First-principles data

At the hybrid DFT (HSE06) level, Pt₂Ga₂Al [P3̄m1] (remark: doubtful: it includes the strain energy of another functional's geometry) shows a ΔEf of -0.90 eV atom⁻¹.
At the PET-OMat-S (machine-learned potential) level, Mn2RuAl2Ga [I4mm] shows a ΔEf of -0.32 eV atom⁻¹.
According to DFT-PBEsol, Ca₂NiSbO₆ [Fm3̄m] has a ΔEf of -1.89 eV atom⁻¹.
At the RPA@r2SCAN level, AuGeP [P3m1] (remark: doubtful: it includes the strain energy of another functional's geometry) shows a ΔEf of 0.20 eV atom⁻¹.
According to hybrid DFT (HSE06), Pt3Ge [I4/mcm] has a ΔEf of -0.46 eV atom⁻¹.
According to DFT (r2SCAN), sodium yttrium sulfide (NaYS₂) [R3̄m] has a ΔEf of -2.17 eV atom⁻¹.
According to DFT (LDA), Zn₅Al₂S₈ [I4̄m2] (remark: doubtful: it includes the strain energy of another functional's geometry) has a ΔEf of -1.02 eV atom⁻¹.
At the r2SCAN+rVV10 level, W3Cu [Immm] (remark: doubtful: it includes the strain energy of another functional's geometry) shows a ΔEf of 0.37 eV atom⁻¹.
According to DFT-PBEsol, potassium trifluorostannate(II) (KSnF₃) [P2₁/m] has a ΔEf of -2.52 eV atom⁻¹.
According to DFT (r2SCAN), Zr4CN [I-4m2] has a ΔEf of -1.06 eV atom⁻¹.
According to rVV10, NiCo₂In₃ [P4/mmm] has a ΔEf of 0.10 eV atom⁻¹.
According to DFT (r2SCAN), SrMgPdSi₂ [I4̄m2] has a ΔEf of -0.58 eV atom⁻¹.